DFT results

Within DFT (r2SCAN), Mg substituting for Ni at the (110) twin boundary in MnP-type NiSi (most stable site, one solute atom per 0.68 nm²) is found to have a closest Mg-Si separation at the solute atom of 2.49 angstrom, a closest Mg-Ni separation at the solute atom of 2.60 angstrom, a Bader charge of solute Mg of 1.60 e and a Voronoi polyhedral volume of the Mg solute atom of 13.6 Å3.